Computed values

With DFT-PBEsol, we obtain for the band of the skeletal bend at CH bonded to two C and Ir (mixed with the antisymmetric Ir-C stretch of CH bonded to two C and Ir; the 2nd highest in wavenumber of 4 such; 2 modes per cell) at the reacting site after the step O-H* + Ir(MeCp)(chd) → O-Ir(chd)* + MeCpH (chd = 1,3-cyclohexadiene) on low-cristobalite SiO2(101) (single-silanol coverage: 4.9 nm⁻²) (1.6 nm² cell) (remark: such values missed their lab check in r2SCAN+rVV10; the product may have lower forms; less sure, as it couples to atoms that were held) an intensity-weighted average harmonic wavenumber of 609 1/cm.

With r²SCAN with semicore states, we obtain for an In atom (bonded to 6 O at 2.06 to 2.26 Å) in amorphous indium gallium zinc oxide with an atomic ratio of In:Ga:Zn = 4:1:1 (defect-free, quenched sample 5) (remark: such values missed their lab check, which had only other elements; a learned potential made the glass) a C_Q(¹¹⁵In) of 226 MHz.

With HSE06 ΔSCF on r²SCAN+rVV10 geometries, we obtain for a surface F atom (bonded to 3 Zn; 1.2 Å below the adsorbate-free surface's top heavy atom; one of 2 alike) beside reacted HBr (split into Br (on Zn) and H (on O)) on fluorinated wurtzite ZnO(10-10), with 11.9 F per nm² (coverage 0.75 per nm²) (remark: its lab check passed, but had no case like this; the surface is metastable, as it has a lower form; other products may be lower) a F 1s BE (vs. E_vac of the adsorbate-free surface, one-point calibration to experiment) of 691.35 eV.

With PBEsol + non-self-consistent spin-orbit coupling on rescaled r²SCAN geometries, we obtain for an isolated [110] wire in vacuum, 1.18 nm in diameter, of osmium monosilicide [No. 221] (36 atoms per repeat, as Os18Si18) (remark: functionals differ widely on its moments; its moments gain little, and may vanish with more k-points) a g(EF), electronic density of states per atom at the Fermi level of 0.748 states/(eV atom).